Calculated properties

Within PET-OMAD-S (machine-learned potential), ZnSbAs2 in Cm (remark: without LO-TO splitting) is found to have a top optical phonon of 209 cm⁻¹. HgB2C8As8 in P-3m1 was studied in rVV10 (remark: without LO-TO splitting), where its top optical phonon equals 1226 cm⁻¹. Within PET-OMat-S (machine-learned potential), IrLiS2 in P3m1 (remark: without LO-TO splitting) is found to have a top optical phonon of 397 cm⁻¹. Sn5Ge4Si in Imm2 (+1.5% shear, axes [001] and [100]) was studied in PET-MAD-S 1.6 (machine-learned potential) (remark: without LO-TO splitting), where its top optical phonon equals 336 cm⁻¹. NbTa2AsP2 in Amm2 (uniaxial strain ε = -1% along [001]) was studied in MACE-MPA-0 (machine-learned potential) (remark: without LO-TO splitting), where its top optical phonon equals 296 cm⁻¹. Within MACE-MPA-0 (machine-learned potential), SrIrFeB2 in I-4m2 (remark: without LO-TO splitting) is found to have a top optical phonon of 629 cm⁻¹. Within PBEsol, AlIn2SbAs2 in P3m1 (remark: without LO-TO splitting) is found to have a top optical phonon of 336 cm⁻¹. Within PBEsol, stannite copper cadmium tin sulphide (uniaxial [001] strain of +2.4%, laterally clamped) (remark: without LO-TO splitting) is found to have a top optical phonon of 327 cm⁻¹. Within PBEsol, BaCaAg2As2 in P-3m1 (-2% biaxial strain in the (11-20) plane) (remark: without LO-TO splitting) is found to have a top optical phonon of 207 cm⁻¹. IrNbTaV in F-43m was studied in HSE06 (remark: without LO-TO splitting), where its top optical phonon equals 240 cm⁻¹. YSH in P63/mmc ((11-20) biaxial strain, ε = -1%) was studied in HSE06 (remark: without LO-TO splitting), where its top optical phonon equals 1241 cm⁻¹. Within PBEsol, YLaC4 in Cmmm (remark: without LO-TO splitting) is found to have a top optical phonon of 1672 cm⁻¹. TiAl3-type Ni3Ta ((100) biaxial strain, ε = +1.2%) was studied in PET-OMat-S (machine-learned potential) (remark: without LO-TO splitting), where its top optical phonon equals 242 cm⁻¹. NiSe2 in P-3m1 (-1.2% biaxial strain in the (0001) plane) was studied in rVV10 (remark: without LO-TO splitting), where its top optical phonon equals 252 cm⁻¹. TlSe-type GaInTe2 in I4/mcm ((110) biaxial strain, ε = +2%) was studied in vdW-DF3-opt1 (remark: without LO-TO splitting), where its top optical phonon equals 212 cm⁻¹. Within r2SCAN, In2Ni in Fm-3m ((001) biaxial strain, ε = -1%) (remark: without LO-TO splitting) is found to have a top optical phonon of 185 cm⁻¹. Ni2InSb in P-6m2 was studied in PET-OMat-S (machine-learned potential) (remark: without LO-TO splitting), where its top optical phonon equals 245 cm⁻¹. AgCuTi4Zr6 in I4/mmm was studied in PBEsol (remark: without LO-TO splitting), where its top optical phonon equals 230 cm⁻¹. CdSnSe2 in P4/mmm was studied in HSEsol (remark: without LO-TO splitting), where its top optical phonon equals 126 cm⁻¹. Within PBEsol, Ga3AlP2Sb2 in C2 ((100) biaxial strain, ε = -1%) (remark: without LO-TO splitting) is found to have a top optical phonon of 426 cm⁻¹. CsPdO6Br in P312 (on the lattice of CsPdO6I) was studied in MACE-MPA-0+D3(BJ) (machine-learned potential) (remark: without LO-TO splitting), where its top optical phonon equals 565 cm⁻¹. In6LuScO2 in Fm-3m was studied in MACE-MPA-0 (machine-learned potential) (remark: without LO-TO splitting), where its top optical phonon equals 1356 cm⁻¹. AgCu2AuSn2 in I4mm was studied in PBEsol (remark: without LO-TO splitting), where its top optical phonon equals 187 cm⁻¹. InZnMg in F-43m was studied in HSE06 (remark: without LO-TO splitting), where its top optical phonon equals 200 cm⁻¹. ferric niobate (FeNbO4) in Pnc2 was studied in Hartree-Fock (remark: not the ground state; without LO-TO splitting), where its top optical phonon equals 933 cm⁻¹. Measurements on FeNbO4 (monoclinic, P2/c) find a highest zone-centre phonon of 818 cm⁻¹ (Ag, highest Raman-active mode, Raman spectroscopy). Within optB88-vdW, InAgNi in F-43m (remark: without LO-TO splitting) is found to have a top optical phonon of 202 cm⁻¹. Sn3ZnPb2S6 in C2/m was studied in PBEsol (remark: without LO-TO splitting), where its top optical phonon equals 339 cm⁻¹. NiVSi in Imma was studied in PBEsol (remark: without LO-TO splitting), where its top optical phonon equals 587 cm⁻¹. Y2IrSi in Amm2 was studied in HSE06 (remark: without LO-TO splitting), where its top optical phonon equals 336 cm⁻¹. NbPt2 in I4/mmm was studied in PET-OMat-S (machine-learned potential) (remark: without LO-TO splitting), where its top optical phonon equals 167 cm⁻¹. Within PBEsol, Zn4MgSeTe4 in R3m (remark: without LO-TO splitting) is found to have a top optical phonon of 293 cm⁻¹. Within r2SCAN, Cu3Mg2S4Te in R3m (uniaxial strain ε = +3% along [0001]) (remark: without LO-TO splitting) is found to have a top optical phonon of 401 cm⁻¹.